DFT results

When the gas-phase dissociative electron attachment e⁻ + ZrF(OH) → Zr(OH) + F⁻ is calculated with B2GP-PLYP-D3(BJ)//ωB97X-D3(BJ) (remark: not checked against measurements; a ground state's spin is unsure; spin-contaminated), the thermochemical threshold energy at 0 K is 3.33 eV.
When tetragonal PbCa [P4/mmm] (r2SCAN structure) is calculated with DFT-PBEsol (remark: the lattice has imaginary phonons at 295 K in one or more functionals), the ballistic conductance per area (across the (001) plane) is 0.234 ×10¹⁵ S/m², the ballistic conductance per area (across the (100) plane) is 0.550 ×10¹⁵ S/m², the ballistic conductance per area (across the (110) plane) is 0.641 ×10¹⁵ S/m², the ballistic conductance per area (across the (101) plane) is 0.490 ×10¹⁵ S/m² and the ballistic conductance per area (across the (111) plane) is 0.597 ×10¹⁵ S/m².